Computed values

rev-vdW-DF2//r2SCAN+rVV10 run on amorphous SiO2 with 4.1 OH per nm², reaction [C5H9O2]* + MoCl5 → Cl* + [C5H9O2]MoCl4 at a full inhibitor layer of pivalic acid (bound by tBuCOOH + OH* → C5H9O2* + H2O; 2.8 per nm²), 1.45 nm² cell (remark: not checked against measurements; an unconfirmed saddle; one patch of a glass that a learned potential made; the slab has a lower form) finished: transition-state energy relative to the separated reactants = 0.17 eV, activation barrier from the adsorbed state = 0.93 eV
optB88-vdW//rev-vdW-DF2 run on adsorbed BCl + adsorbed H → adsorbed HCl + adsorbed B over Ru(0001) (remark: the same calculation in rev-vdW-DF2 missed its lab check; only an estimate, as no saddle converged) finished: activation energy relative to the separately adsorbed reactants = 2.03 eV
LAK on r2SCAN geometries run on amorphous phase of InGaZnO4 (3 K/ps quench), H atom (neighbours Ga at 1.54 Å (which has 3 O); nearest O at 2.37 and 2.49 Å) at an O vacancy holding one H (charge -1; as H on metal; the missing O was bonded to 2 Ga and 1 Zn; nearest metals Ga at 1.6 Å, Zn at 1.7 Å, Ga at 2.1 Å, Ga at 3.1 Å and Zn at 3.5 Å) (remark: such values missed their lab check, which had only other elements; a learned potential made the glass; it may ionize in a larger cell; metals trap two of the electrons, and in HSE06 such forms are almost never as stable as charge +1) finished: ²H C_Q = 0.080 MHz, η (EFG) = 0.12
r2SCAN+rVV10 run on clean Mo(110) surface, bis(diethylamino)silane adsorbed on a full inhibitor layer of butanethiol (bound by BuSH → C4H9S* + ½ H2; 5.9 per nm²), 1.54 nm² supercell finished: shortest H···H distance between the molecule and an inhibitor = 2.22 Å, precursor Si height above the top non-hydrogen atom of the undisturbed layer = 3.2 Å, net molecular charge in the adsorbed state (Bader partitioning) = 0.01 e
PBEsol ΔSCF on r2SCAN+rVV10 geometries run on hydrogen-passivated Si(100)-2×1 surface with a single H on every dimer atom, surface Si atom (bonded to H and 2 Si, and to Cl of the adsorbate; level with the adsorbate-free surface's top heavy atom) beside reacted SOCl2 (split into ClOS (on Si) and Cl (on Si)), adsorbed at a surface density of 0.85 × 10¹⁴ per cm² (remark: its lab check passed, but had no case like this; other products may be lower) finished: silicon 2p3/2 ionisation energy referred to the adsorbate-free surface's vacuum level after calibration against a single measured line = 105.01 eV, EB(Si 2p3/2) − EB(substrate Si 2p3/2) = 1.02 eV